Within r²SCAN, the a-SiO$_{2}$/W$_{3}$Re interface (remark: a learned potential made the glass) is found to have an EWF of 4.23 eV, a workfunction of the detached gate metal of 4.28 eV and a W$_{sep}$ (unrelaxed) of 1.80 J m-2.